Q: What does rigid-ion Morse (force field) give for TiZrSr2O6 (Amm2) (remark: doubtful)?
A: The volume is 13 Å³/atom.

Q: What does MACE-MPA-0 (machine-learned potential) give for InYN2 (C2/m) (under uniaxial strain of +1% in the [100] direction)?
A: The volume is 14 Å³/atom.

Task: estimate the PET-OMAD-S (machine-learned potential) result for MoSiC2 (P-4m2).
Answer: volume 11 Å³/atom

Task: estimate the SevenNet-0 (machine-learned potential) result for Zn2SSe (R3m) (under uniaxial strain of +1.2% in the [0001] direction).
Answer: volume 22 Å³/atom